According to DFT-r2SCAN, a neutral Si vacancy (site 4 of 4) in GeSi7 (P2/c) (32-atom cell, Si-rich) has an E$_{form}$ of 4.02 eV.
At the DFT-r2SCAN level, a neutral Zn-on-S antisite (next to 1 Mg and 3 Zn) in MgCdZn6S8 (P-42m) (32-atom cell) shows a mean radial displacement of the defect's first coordination shell (positive outward) of 0.040 Å and a largest displacement of a host atom of 0.297 Å.